Simulation summary

bare Ir(111), reaction C4H9S* → C4H9* + S* at a full inhibitor layer of butanethiol (bound by BuSH → C4H9S* + ½ H2; 5.7 per nm²), 1.59 nm² cell | transition-state theory on r2SCAN+rVV10 (remark: this method missed its lab check on layers' densities and losses; the loss may only thin the layer; the product can fall back, so it assumes a further step that takes 1 s; the products may lie far above their lowest places; with estimated vibrations) | log10 of the net rate per site in s⁻¹ at 150 °C, for this reaction in the absence of competing ones: -0.8 | log10 of the net rate per site in s⁻¹ at 250 °C, for this reaction in the absence of competing ones: -0.7 | log10 of the net rate per site in s⁻¹ at 350 °C, for this reaction in the absence of competing ones: -0.6 | log10 of the net rate per site in s⁻¹ at 450 °C, for this reaction in the absence of competing ones: -0.6
clean WC(0001) (W-terminated), reaction Hf(NMe2)4 → C8H23HfN4* + H* (by C-H scission; Hf(NMe2)4 = tetrakis(dimethylamido)hafnium) at a full inhibitor layer of (dimethylamino)trimethylsilane (bound by SiMe3(NMe2) → SiC4H12N* + CH3*; 1.1 per nm²), 0.88 nm² cell, gas at 10 Pa | transition-state theory on optB88-vdW//r2SCAN+rVV10 (remark: not checked against measurements; assumes that the H is carried off; from a constrained structure, not a true saddle; other bonds change too; with estimated vibrations) | log10 of the net rate per site in s⁻¹ at 150 °C, for this reaction in the absence of competing ones: -0.1 | log10 of the net rate per site in s⁻¹ at 250 °C, for this reaction in the absence of competing ones: -1.4 | log10 of the net rate per site in s⁻¹ at 350 °C, for this reaction in the absence of competing ones: -2.3
disordered RuO2/Ru(0001) with 3.8 OH nm⁻², a stand-in for ruthenium's native oxide, reaction [C5H7O2]* + MoCl5 → Cl* + [C5H7O2]MoCl4* at a full inhibitor layer of acetylacetone (enol) (bound by Hacac + OH* → C5H7O2* + H2O; 2.5 per nm²), 1.57 nm² cell, gas at 10 Pa | transition-state theory on rev-vdW-DF2//r2SCAN+rVV10 (remark: not checked against measurements; from a constrained structure, not a true saddle; its electronic state is in doubt; one patch of a glass that a learned potential made; the product can fall back, so it assumes a further step that takes 1 s; the top may be a constrained point on the way into the layer; with estimated vibrations) | log10 of the net rate per site in s⁻¹ at 250 °C, for this reaction in the absence of competing ones: -20.4 | log10 of the net rate per site in s⁻¹ at 400 °C, for this reaction in the absence of competing ones: -18.9 | log10 of the net rate per site in s⁻¹ at 550 °C, for this reaction in the absence of competing ones: -18.1
methylated amorphous SiO2 (a model of SiOCH), with 2.8 Si-CH3 and 1.4 OH per nm², carrying the product of O-H* + Mo(cht)(CO)3 → O-Mo(CO)3(cht·H)*, reaction Mo(CO)3(cht·H)* + H2 → MoH(CO)3* + cht·H2, 1.45 nm² cell, gas at 10 Pa | transition-state theory on optB88-vdW//r2SCAN+rVV10 (remark: not checked against measurements; a higher saddle may lie on the way; one patch of a glass that a learned potential made; the precursor's own reaction is doubtful; the slab may have a lower form; with estimated vibrations) | log10 of the net rate per site in s⁻¹ at 150 °C, for this reaction in the absence of competing ones: -9.6 | log10 of the net rate per site in s⁻¹ at 250 °C, for this reaction in the absence of competing ones: -7.3 | log10 of the net rate per site in s⁻¹ at 350 °C, for this reaction in the absence of competing ones: -5.8 | log10 of the net rate per site in s⁻¹ at 450 °C, for this reaction in the absence of competing ones: -4.7
wurtzite-type CoO(0001) surface with a bridging OH coverage of 5.7 nm⁻² (model of the native oxide of Co), reaction Ru(tmm)(CO)3 → C7H5O3Ru* + H* (by C-H scission, and then H2O leaves to the gas; Ru(tmm)(CO)3 = tricarbonyl(trimethylenemethane)ruthenium) at a full inhibitor layer of (dimethylamino)trimethylsilane (bound by SiMe3(NMe2) + H* → SiC3H9* + C2H7N; 2.8 per nm²), 1.40 nm² cell, gas at 10 Pa | transition-state theory on r2SCAN+rVV10 (remark: not checked against measurements; an unconfirmed saddle; with estimated vibrations) | log10 of the net rate per site in s⁻¹ at 150 °C, for this reaction in the absence of competing ones: -37.9 | log10 of the net rate per site in s⁻¹ at 250 °C, for this reaction in the absence of competing ones: -30.1 | log10 of the net rate per site in s⁻¹ at 350 °C, for this reaction in the absence of competing ones: -24.8
Si(100) (2×1) reconstructed surface with every dimer atom capped by one H, reaction Hf(MeCp)2Me(OMe) → Hf(MeCp)2(OMe)* + Me* (opening one of the surface's Si-Si bonds; Hf(MeCp)2Me(OMe) = methoxo(methyl)bis(methylcyclopentadienyl)hafnium), 1.18 nm² cell, gas at 10 Pa | transition-state theory on optB88-vdW//r2SCAN+rVV10 (remark: r2SCAN+rVV10 missed its lab check on sticking probabilities; from a constrained structure, not a true saddle; the product can fall back, so it assumes a further step that takes 1 s; with estimated vibrations) | log10 of the net rate per site in s⁻¹ at 150 °C, for this reaction in the absence of competing ones: -10.4 | log10 of the net rate per site in s⁻¹ at 250 °C, for this reaction in the absence of competing ones: -9.2 | log10 of the net rate per site in s⁻¹ at 350 °C, for this reaction in the absence of competing ones: -10.0 | log10 of the net rate per site in s⁻¹ at 450 °C, for this reaction in the absence of competing ones: -10.9
pristine TiN(100), reaction [C2H5S2]* + Ru(tmm)(CO)3 → [C2H5S2]Ru(tmm)(CO)2* + CO (Ru(tmm)(CO)3 = tricarbonyl(trimethylenemethane)ruthenium) at a full inhibitor layer of 1,2-ethanedithiol (bound by ethanedithiol → C2H5S2* + ½ H2; 3.4 per nm²), 1.78 nm² cell, gas at 10 Pa | transition-state theory on rev-vdW-DF2//r2SCAN+rVV10 (remark: not checked against measurements; an unconfirmed saddle; its electronic state is in doubt; the reference layer relaxed to a lower form; with estimated vibrations) | log10 of the net rate per site in s⁻¹ at 150 °C, for this reaction in the absence of competing ones: -17.1 | log10 of the net rate per site in s⁻¹ at 250 °C, for this reaction in the absence of competing ones: -14.3 | log10 of the net rate per site in s⁻¹ at 350 °C, for this reaction in the absence of competing ones: -12.3
a-Al2O3 (7.2 OH/nm²), reaction O-H* + MoF6 → O-MoF5* + HF at a full inhibitor layer of ethanol (bound by EtOH + OH* → C2H5O* + H2O; 5.4 per nm²), 1.11 nm² cell, gas at 10 Pa | transition-state theory on rev-vdW-DF2//r2SCAN+rVV10 (remark: not checked against measurements; from a constrained structure, not a true saddle; one patch of a glass that a learned potential made; the slab has a lower form; with estimated vibrations) | log10 of the net rate per site in s⁻¹ at 250 °C, for this reaction in the absence of competing ones: -3.7 | log10 of the net rate per site in s⁻¹ at 400 °C, for this reaction in the absence of competing ones: -3.1 | log10 of the net rate per site in s⁻¹ at 550 °C, for this reaction in the absence of competing ones: -2.6
pristine W(110), reaction [C4H9S]* + MoCl5 → Cl* + [C4H9S]MoCl4 at a full inhibitor layer of butanethiol (bound by BuSH → C4H9S* + ½ H2; 6.1 per nm²), less one molecule per cell,, 1.48 nm² cell, gas at 10 Pa | transition-state theory on r2SCAN+rVV10 (remark: not checked against measurements; from a constrained structure, not a true saddle; the adsorbed precursor is ionized, so this holds only at about one per cell; the reference layer relaxed to a lower form; the top may be a constrained point on the way into the layer; with estimated vibrations) | log10 of the net rate per site in s⁻¹ at 250 °C, for this reaction in the absence of competing ones: -2.5 | log10 of the net rate per site in s⁻¹ at 400 °C, for this reaction in the absence of competing ones: 2.3 | log10 of the net rate per site in s⁻¹ at 550 °C, for this reaction in the absence of competing ones: 4.0
amorphous HfO2 with adsorbed O-Ru(C6H6)(chd·H)* (OH density 6.7 per nm²) from the addition of Ru(C6H6)(chd) to O-H* with no gas-phase byproduct, reaction Ru(C6H6)(chd·H)* + H2 → RuH(C6H6)(chd·H)* + H* (with that H on an atom that held the fragment), 1.19 nm² cell, gas at 10 Pa | transition-state theory on r2SCAN+rVV10 (remark: not checked against measurements; a barrierless path may exist; a lower path may exist; one patch of a glass that a learned potential made; the product can fall back, so it assumes a further step that takes 1 s; with estimated vibrations) | log10 of the net rate per site in s⁻¹ at 150 °C, for this reaction in the absence of competing ones: -17.7 | log10 of the net rate per site in s⁻¹ at 250 °C, for this reaction in the absence of competing ones: -15.2 | log10 of the net rate per site in s⁻¹ at 350 °C, for this reaction in the absence of competing ones: -14.4 | log10 of the net rate per site in s⁻¹ at 450 °C, for this reaction in the absence of competing ones: -13.9
a-WO3 surface (4.1 OH nm⁻²) representing the native oxide of tungsten, reaction O-[C5H13O2Si]* + MoCl5 → O-MoCl4* + [C5H13O2Si]Cl at a full inhibitor layer of trimethoxy(propyl)silane (bound by Si(nPr)(OMe)3 + H* → SiC5H13O2* + CH4O; 2.0 per nm²), less one molecule per cell,, 1.46 nm² cell, gas at 10 Pa | transition-state theory on optB88-vdW//r2SCAN+rVV10 (remark: not checked against measurements; an unconfirmed saddle; one patch of a glass that a learned potential made; the separated products may be too high; with estimated vibrations) | log10 of the net rate per site in s⁻¹ at 250 °C, for this reaction in the absence of competing ones: -4.9 | log10 of the net rate per site in s⁻¹ at 400 °C, for this reaction in the absence of competing ones: -3.9 | log10 of the net rate per site in s⁻¹ at 550 °C, for this reaction in the absence of competing ones: -3.2
pristine Co(0001), reaction Ru(chd)(CO)3 → Ru(CO)3* + chd* (Ru(chd)(CO)3 = tricarbonyl(1,3-cyclohexadiene)ruthenium), 0.84 nm² cell, gas at 10 Pa | transition-state theory on r2SCAN+rVV10 (remark: this method missed its lab check on sticking probabilities; crowded by its periodic images; from a constrained structure, not a true saddle; the product can fall back, so it assumes a further step that takes 1 s; with estimated vibrations) | log10 of the net rate per site in s⁻¹ at 150 °C, for this reaction in the absence of competing ones: 1.9 | log10 of the net rate per site in s⁻¹ at 250 °C, for this reaction in the absence of competing ones: 2.6 | log10 of the net rate per site in s⁻¹ at 350 °C, for this reaction in the absence of competing ones: 2.5 | log10 of the net rate per site in s⁻¹ at 450 °C, for this reaction in the absence of competing ones: 2.4
bare Ru(0001), reaction Ru(tmm)(CO)3 → C7H5O3Ru* + H* (by C-H scission; Ru(tmm)(CO)3 = tricarbonyl(trimethylenemethane)ruthenium) at a full inhibitor layer of butyl(dimethylamino)dimethylsilane (bound by SiMe2(nBu)(NMe2) → SiC8H20N* + ½ H2; 1.9 per nm²), 1.57 nm² cell, gas at 10 Pa | transition-state theory on r2SCAN+rVV10 (remark: not checked against measurements; a higher saddle may lie on the way; from a constrained structure, not a true saddle; no path to this product was searched; the inhibitors move aside, over an unknown barrier; the rate leaves out the wait in a deeper state, so may be far too fast; the top may be a constrained point on the way into the layer; with estimated vibrations) | log10 of the net rate per site in s⁻¹ at 150 °C, for this reaction in the absence of competing ones: -2.2 | log10 of the net rate per site in s⁻¹ at 250 °C, for this reaction in the absence of competing ones: -2.1 | log10 of the net rate per site in s⁻¹ at 350 °C, for this reaction in the absence of competing ones: -2.0
Mo(110) + (2×1)-O(3-fold hollow) at θ = 1/2, reaction [C4H9S]* + Ru(tmm)(CO)3 → [C4H9S]Ru(tmm)(CO)2* + CO (Ru(tmm)(CO)3 = tricarbonyl(trimethylenemethane)ruthenium) at a full inhibitor layer of butanethiol (bound by BuSH → C4H9S* + ½ H2; 5.0 per nm²), 1.82 nm² cell, gas at 10 Pa | transition-state theory on rev-vdW-DF2//r2SCAN+rVV10 (remark: not checked against measurements; from a constrained structure, not a true saddle; the final products' energy is unknown; with estimated vibrations) | log10 of the net rate per site in s⁻¹ at 150 °C, for this reaction in the absence of competing ones: -37.0 | log10 of the net rate per site in s⁻¹ at 250 °C, for this reaction in the absence of competing ones: -30.2 | log10 of the net rate per site in s⁻¹ at 350 °C, for this reaction in the absence of competing ones: -25.5
amorphous Si3N4 with 4.3 NH2 and 4.3 NH per nm², reaction NH2* + OctPO3H2 → C8H18O3P* + NH3 (OctPO3H2 = octylphosphonic acid), 2.33 nm² cell, gas at 10 Pa | transition-state theory on optB88-vdW//r2SCAN+rVV10 (remark: r2SCAN+rVV10 missed its lab check on sticking probabilities; its edge-sharing tetrahedra may be unusually reactive; one patch of a glass that a learned potential made; other bonds change too; the slab has a lower form) | log10 of the net rate per site in s⁻¹ at 150 °C, for this reaction in the absence of competing ones: 3.3 | log10 of the net rate per site in s⁻¹ at 250 °C, for this reaction in the absence of competing ones: 4.1 | log10 of the net rate per site in s⁻¹ at 350 °C, for this reaction in the absence of competing ones: 4.0 | log10 of the net rate per site in s⁻¹ at 450 °C, for this reaction in the absence of competing ones: 3.0
pristine Cu(111), reaction C2H5S2* → C2H4S + SH* at a full inhibitor layer of 1,2-ethanedithiol (bound by ethanedithiol → C2H5S2* + ½ H2; 6.1 per nm²), 1.48 nm² cell | transition-state theory on rev-vdW-DF2//r2SCAN+rVV10 (remark: r2SCAN+rVV10 missed its lab check on layers' densities and losses; its electronic state is in doubt; with estimated vibrations) | log10 of the net rate per site in s⁻¹ at 150 °C, for this reaction in the absence of competing ones: -7.8 | log10 of the net rate per site in s⁻¹ at 250 °C, for this reaction in the absence of competing ones: -3.8 | log10 of the net rate per site in s⁻¹ at 350 °C, for this reaction in the absence of competing ones: -1.1 | log10 of the net rate per site in s⁻¹ at 450 °C, for this reaction in the absence of competing ones: 0.9